tetragonal Ir3Rh intermetallic [I4/mmm], (100) surface plane, d_slab = 5.7 Å
functional: GGA-PBE
DOS within ~0.2 eV of E_F: 1.318 states/eV per atom

α-NaHg(001) surface, d_slab = 8.0 Å
functional: DFT-LDA
DOS within ~0.2 eV of E_F: 0.445 states/eV per atom

orthorhombic cobalt nickel silicide CoNiSi2(100) surface [Pmn21], d_slab = 4.7 Å
functional: GGA-PBEsol
DOS within ~0.2 eV of E_F: 0.567 states/eV per atom

TaS2 [R-3m], sheet, 1 layer
functional: r²SCAN+D3(BJ)
DOS within ~0.2 eV of E_F: 0.520 states/eV per atom

orthorhombic lanthanum manganese silicide LaMnSi2(001) surface [Cmcm], d_slab = 8.1 Å
functional: GGA-PBE
DOS within ~0.2 eV of E_F: 0.648 states/eV per atom
spin polarisation near the Fermi level: -12.49 %
largest single-site spin moment (m_max): 2.949 Bohr magnetons

CoNiGeSi [Pmc21], (010) surface, 5.8 Å film
functional: RPBE
DOS within ~0.2 eV of E_F: 0.496 states/eV per atom

trigonal HfSeTe [P3m1]
functional: DFT-LDA
DOS within ~0.2 eV of E_F: 0.232 states/eV per atom
avg. Fermi velocity v_F: 4.297 10⁵ m/s

orthorhombic yttrium aluminum germanide YAlGe(010) surface [Cmcm], d_slab = 20.6 Å
functional: GGA-PBE
remark: doubtful
DOS within ~0.2 eV of E_F: 0.354 states/eV per atom

rhombohedral MoIr intermetallic [R-3m], (10-10) surface plane, d_slab = 6.3 Å
functional: r²SCAN+rVV10
DOS within ~0.2 eV of E_F: 0.982 states/eV per atom

CoCrS2Br2 [Pmm2], sheet, 2 layers
functional: rev-vdW-DF2
remark: doubtful
DOS within ~0.2 eV of E_F: 0.210 states/eV per atom
spin polarisation near the Fermi level: 38.13 %

hexagonal NaHg2 intermetallic [P6/mmm], (10-10) surface plane, d_slab = 13.4 Å
functional: r²SCAN+D4+SOC
DOS within ~0.2 eV of E_F: 0.400 states/eV per atom

trigonal Pt3SSe2Te3 [P3m1]
functional: PBE+D3(BJ)
DOS within ~0.2 eV of E_F: 0.331 states/eV per atom

In [Im-3m], (111) surface, 4.3 Å film
functional: GGA-PBEsol
remark: doubtful
DOS within ~0.2 eV of E_F: 0.294 states/eV per atom

cubic GaHg intermetallic [P213], (001) surface plane, d_slab = 8.6 Å
functional: DFT-LDA
remark: doubtful
DOS within ~0.2 eV of E_F: 0.289 states/eV per atom

CrB-type scandium monosilicide(001) surface, d_slab = 9.1 Å
functional: GGA-PBEsol
DOS within ~0.2 eV of E_F: 0.524 states/eV per atom

WMoSi4 [P4/mmm], (101) surface, 5.9 Å film
functional: PW91
DOS within ~0.2 eV of E_F: 0.639 states/eV per atom

monoclinic ordered Hf1.5Ti0.5NbN3(100) surface [C2/m], d_slab = 6.7 Å
functional: RPBE
DOS within ~0.2 eV of E_F: 0.356 states/eV per atom

CsCl-type TiRu(110) surface, d_slab = 10.8 Å
functional: DFT-LDA
DOS within ~0.2 eV of E_F: 0.697 states/eV per atom

monoclinic ordered Hf0.5Zr0.5Se3 [Pm]
functional: PBE+D3(BJ)
DOS within ~0.2 eV of E_F: 0.121 states/eV per atom

1T-titanium diselenide, two-dimensional structure, thickness 1 layer
functional: optB88-vdW
DOS within ~0.2 eV of E_F: 0.283 states/eV per atom

L21 ZrCu2Al(110) surface, d_slab = 4.4 Å
functional: GGA-PBEsol
DOS within ~0.2 eV of E_F: 0.776 states/eV per atom

ruthenium dioxide, slab cut parallel to the (100) plane, thickness of about 11 Å, with substitution of the outermost O by Se
functional: GGA-PBE
DOS within ~0.2 eV of E_F: 0.535 states/eV per atom

CdO [Fm-3m], (001) surface, 9.4 Å film
functional: DFT-LDA
DOS within ~0.2 eV of E_F: 0.059 states/eV per atom

monoclinic hafnium vanadium selenide HfVSe4 [P2/m]
functional: r²SCAN+rVV10
DOS within ~0.2 eV of E_F: 0.352 states/eV per atom
spin polarisation near the Fermi level: 63.66 %
largest single-site spin moment (m_max): 1.476 Bohr magnetons

cubic zirconium monogermanide(001) surface [Fm-3m], d_slab = 5.4 Å
functional: GGA-PBE
DOS within ~0.2 eV of E_F: 0.416 states/eV per atom

monoclinic ordered HfS0.5Se0.5Te [Cm], two-dimensional structure, layer count 2
functional: rev-vdW-DF2
remark: doubtful
DOS within ~0.2 eV of E_F: 0.126 states/eV per atom

orthorhombic lanthanum titanium silicide LaTiSi2(100) surface [Pmn21], d_slab = 9.3 Å
functional: DFT-LDA
DOS within ~0.2 eV of E_F: 0.772 states/eV per atom

rhombohedral CoNiGeSi3(11-20) surface [R3m], d_slab = 5.8 Å
functional: GGA-PBE
DOS within ~0.2 eV of E_F: 0.642 states/eV per atom

monoclinic VSnS2Se2 [Pm]
functional: DFT-LDA
DOS within ~0.2 eV of E_F: 0.530 states/eV per atom
spin polarisation near the Fermi level: 21.64 %
largest single-site spin moment (m_max): 0.488 Bohr magnetons

monoclinic cobalt gold antimonide CoAuSb4(110) surface [P2/m], d_slab = 9.5 Å
functional: GGA-PBEsol
DOS within ~0.2 eV of E_F: 0.359 states/eV per atom

rhombohedral dicalcium nitride(11-20) surface [R-3m], d_slab = 5.3 Å
functional: WC
DOS within ~0.2 eV of E_F: 0.613 states/eV per atom

silver, slab cut parallel to the (0001) plane, slab thickness of about 7 Å
functional: GGA-PBE
DOS within ~0.2 eV of E_F: 0.302 states/eV per atom